Compound & Symmetry & Method & E$_f$ [eV atom⁻¹] \\
\hline
rock salt CeO & - & r2SCAN & -3.08 \\
CaSc2Se4 & P2/m & r²SCAN+rVV10 & -2.07 \\
Ba2LuNbO6 & Fm-3m & r2SCAN & -3.41 \\
Al$_2$Se$_5$ & #12 & r²SCAN+rVV10 & -0.68 \\
RbNbTe$_2$ & #187 & r²SCAN+rVV10 & -0.77 \\
Pb$_2$TeO$_5$ & #15 & r2SCAN & -1.25 \\
AgGa(SO$_4$)$_2$ & #12 & r2SCAN & -1.43 \\
Gd2Zr2O7 & C2/m & r2SCAN & -3.65 \\